First-principles data

sapphire (Al2O3), complex formed by lanthanum incorporated on the aluminum sublattice and carbon incorporated on the aluminum sublattice, C1-symmetric defect with net charge +1 by RPBE at r²SCAN's lattice → average distance between the defect C atom and 3 neighboring O atoms 1.302 angstrom
the aqueous cleavage of the Si-C bond of SiF3-CH2NH2 (a cluster model of a low-k film, as made or after a plasma) by acid hydrolysis with H3O⁺, 3 further explicit waters, etchant at 1 mol/L, associative path by PBE0-D3(BJ)/SMD//B3LYP-D4 (remark: this method missed its lab check) → effective activation Gibbs energy at 25 °C (maximum rise above the lowest preceding minimum, reactants and off-path minima included) 124.9 kJ mol⁻¹, log10(k_Eyring/s⁻¹) per bond at 25 °C with 1 mol/L etchant -9.1
Hf0.25Zr0.75O2 with the monoclinic P21/c structure, La acceptors on 12.5% of the cation sublattice, O-site vacancies (3.12%) providing charge compensation, unstressed, disorder represented by a single Zr21Hf7La4O62 quasirandom cell by LDA (remark: not checked against measurements) → short lattice constant of the pseudocubic cell 5.160 angstrom, intermediate pseudo-cubic cell parameter 5.212 angstrom, length of the longest pseudocubic cell edge 5.287 angstrom
hydroxylated wurtzite ZnO(0001), with 5.6 bridging OH per nm², band of the Hf-O stretch of OH bonded to Hf and Zn (one mode per cell) at the reacting site after the step O-H* + HfCl4 → O-HfCl3* + HCl, 1.1 nm² cell by r²SCAN+rVV10 (remark: not checked against measurements; the slab has an unscreened polarization field; the product may have lower forms) → infrared band strength per cell for out-of-plane polarisation 15 km/mol